Computed values

4H-SiC in P63mc, Cr on Si's site, 4H polytype, charge 0, spin 1, on the quasi-cubic site of Si, about C3v symmetry, nucleus: C with 3 Si at 1.88 Å and 1 Cr at 1.97 Å, 1.97 Å from the atom with the most spin by r2SCAN on HSE06 geometries (remark: in a test radical the isotropic part was over 25% off the all-electron value) → isotropic ¹³C hyperfine coupling a -18.1 MHz, axial ¹³C hyperfine coupling b (A∥ = a + 2b) -0.58 MHz
gaseous CoCl(CO)2, name: dicarbonylchlorocobalt by binary-encounter-Bethe (BEB) theory on Hartree-Fock orbitals with an ωB97M-V threshold (remark: not checked against measurements; Hartree-Fock's electronic state may differ from DFT's) → total electron-impact ionization cross section at 10 eV 0.0545 Å², total electron-impact ionization cross section at 12 eV 0.313 Å², total electron-impact ionization cross section at 15 eV 1.29 Å², total electron-impact ionization cross section at 20 eV 3.01 Å², total electron-impact ionization cross section at 30 eV 6.21 Å², total electron-impact ionization cross section at 50 eV 9.34 Å²
solid Ti(C5H4SiMe3)(C7H7) (C5H4SiMe3 has SMILES C[Si](C)(C)c1cc[cH-]c1, C7H7 has SMILES C1=CC=C[CH-]C=C1), molecular crystal, sp. gr. P21/c, Z(primitive) = 4, assumed isotypic with the Zr analogue by rev-vdW-DF2 → mean Ti-C bond length 2.264 Å, shortest intermolecular C-H contact 2.55 Å, shortest intermolecular H-H contact 2.13 Å, shortest intermolecular C-C contact 3.47 Å
bilayer of WSSe (Se-W-S from the bottom) on MoSSe (S-Mo-Se from the bottom) sliding from AbA BaB to AbA CbC stacking, stacking listed bottom to top, anions in uppercase, layers strained to a common in-plane lattice constant by optB86b-vdW (remark: not checked against measurements) → lattice constant 3.229 Å, change in the electrostatic potential step (vacuum above minus below) -4.3 mV, switchable 2D polarization (half the magnitude of the change in the vertical dipole per area) 0.019 pC/m
a-Si3N4 surface bearing 4.3 NH2 groups and 4.3 NH groups per nm², reaction N-H* + Hf(NEtMe)4 → N-Hf(NEtMe)3* + HNEtMe (Hf(NEtMe)4 = tetrakis(ethylmethylamido)hafnium), supercell area 2.33 nm², p_gas = 10 Pa by transition-state theory on optB88-vdW//r2SCAN+rVV10 (remark: r2SCAN+rVV10 missed its lab check on sticking probabilities; its edge-sharing tetrahedra may be unusually reactive; one patch of a glass that a learned potential made; the slab has a lower form) → log10 of the net rate per site in s⁻¹, ignoring competing reactions (150 °C) 4.1, log10 of the net rate per site in s⁻¹, ignoring competing reactions (250 °C) 3.8, log10 of the net rate per site in s⁻¹, ignoring competing reactions (350 °C) 2.7, log10 of the net rate per site in s⁻¹, ignoring competing reactions (450 °C) 1.7
a free-standing (001) film of 8 cation layers cut from polar orthorhombic (Pca21) ZrO2, polar axis c, with 2 H2O taken up on each face and 1 × (H⁺ taken off on the positive face and H⁺ added on the negative face) per 27 Å² cell by r2SCAN+rVV10 (remark: not checked against measurements) → surface stress along the cell's 5.06 Å edge (positive if tensile) 0.24 N/m, surface stress perpendicular to the cell's 5.06 Å edge (positive if tensile) -1.05 N/m, magnitude of the shear surface stress along the cell's 5.06 Å edge 1.02 N/m
bcc elemental iron in Im-3m, no. 229, Ru_Fe center by RPBE (remark: this method missed its lab check) → change in formation energy at a hydrostatic volume change of -1.5% 86 meV, change in formation energy at a hydrostatic volume change of +1.5% -81 meV, change in formation energy at -2% biaxial strain in the (110) plane 150 meV, change in formation energy at +2% biaxial strain in the (110) plane -96 meV, change in formation energy at -1% strain under uniaxial stress along [100] 18 meV, change in formation energy at +1% strain under uniaxial stress along [100] -16 meV
CdPd3O4 in Pm-3n, r2SCAN structure by r2SCAN with spin–orbit coupling (remark: it has a gap, or nearly one, in some functional, so may be no metal) → mean Fermi velocity 1.77 ×10⁵ m/s